Computed values

## fluorite CaF$_{2}$, arsenic substitutional on fluorine (AsF)
HSE06 results
r$_{min}$(As–Ca), charge state q = -1: 2.60 Å
off-center displacement of As (charge state -1): 0.46 Å
r$_{min}$(As–Ca), charge state q = -2: 2.59 Å
off-center displacement of As (charge state -2): 0.91 Å